Simulation summary

Formula & Space group & Theory & Mass density [g/cc] & Decomposition energy (negative if stable) [meV/atom] & Cohesive energy [eV atom⁻¹] \\
\hline
monoclinic NaH₃SSe & C2/m, #12 & r2SCAN+rVV10 & 1.67 & 54 & 2.71 \\